Calculations on Mo(C$_6$H$_6$)$_2$ + O$_2$ + NH$_3$ thermal ALD of Mo on an Mo(110) substrate, reactants dosed in the order listed (doses: 10 Pa for 2 s then 100 Pa for 10 s then 100 Pa for 10 s, with 5 s purges) with a mean-field microkinetic model on optB88-vdW//rev-vdW-DF2 (worse than guessing on published processes) (remark: this model missed its lab check; the model has no sink for the precursor's carbon, so any that stays limits growth; saturation is unsure, as dense layers rebuild the surface; no growth of Mo, with solid MoO2 favoured; that may be false, as this functional puts deposition too far uphill; the precursor alone deposits more if its residues can form a compound; the lack of growth may be false, as a ligand can't leave in the model) yield a net GPC (Mo, 300 °C) of 0.00 atoms/nm².
Calculations on the MoCl$_5$/SiH$_2$I$_2$ thermal ALD process for MoSi$_2$ on Si-terminated hexagonal MoSi$_2$(10-11) (doses: 10 Pa for 2 s then 100 Pa for 10 s, with 5 s purges) with a mean-field microkinetic model on r2SCAN+rVV10//rev-vdW-DF2 (worse than guessing on published processes) (remark: this model missed its lab check; some by-products' volatility is assumed; saturation is unsure, as dense layers rebuild the surface; no growth of MoSi2, with solid MoCl2 favoured; that may be false, as this functional puts deposition too far uphill) yield a net GPC (Mo, 100 °C) of 0.00 atoms/nm², a net GPC (Si, 100 °C) of 0.00 atoms/nm², a net GPC (Mo, 200 °C) of 0.00 atoms/nm² and a net GPC (Si, 200 °C) of 0.00 atoms/nm².